{"compound": "Mn-Ir-Al compound MnIr5Al4", "space_group": "P4/mmm", "method": "r²SCAN", "nearest-neighbour bond length d(Ir–Al) [Å]": 2.55, "nearest-neighbour bond length d(Mn–Ir) [Å]": 2.66}
{"compound": "TlScVCl6 (thallium scandium vanadium chloride)", "space_group": "P-31c", "method": "r2SCAN+U+rVV10", "nearest-neighbour bond length d(Sc–Cl) [Å]": 2.49, "nearest-neighbour bond length d(V–Cl) [Å]": 2.49, "nearest-neighbour bond length d(Tl–Cl) [Å]": 3.15}
{"compound": "Rb2NaCrBr6 (rubidium sodium chromium bromide)", "space_group": "Fm-3m", "method": "r2SCAN+U+rVV10", "nearest-neighbour bond length d(Cr–Br) [Å]": 2.51, "nearest-neighbour bond length d(Na–Br) [Å]": 2.82, "nearest-neighbour bond length d(Rb–Br) [Å]": 3.77}
{"compound": "Ti8GeSb2", "space_group": "C2/m", "method": "r²SCAN", "nearest-neighbour bond length d(Ti–Ge) [Å]": 2.65, "shortest Ti–Ti distance [Å]": 2.71, "nearest-neighbour bond length d(Ti–Sb) [Å]": 2.79}
{"compound": "Fe3Ni2", "space_group": "R-3m", "method": "r²SCAN", "nearest-neighbour bond length d(Fe–Ni) [Å]": 2.51}
{"compound": "La2AgAu6", "space_group": "P-3m1", "method": "r²SCAN", "nearest-neighbour bond length d(Ag–Au) [Å]": 2.73, "nearest-neighbour bond length d(La–Au) [Å]": 3.22}
{"compound": "Rb-Sc-Pb compound RbScPb", "space_group": "P4/nmm", "method": "r²SCAN", "nearest-neighbour bond length d(Sc–Pb) [Å]": 2.97, "nearest-neighbour bond length d(Rb–Pb) [Å]": 3.89}
{"compound": "Sr2Ge2Bi", "space_group": "P4/mbm", "method": "r2SCAN+rVV10", "shortest Ge–Ge distance [Å]": 2.50, "nearest-neighbour bond length d(Ge–Bi) [Å]": 3.16, "nearest-neighbour bond length d(Sr–Ge) [Å]": 3.26}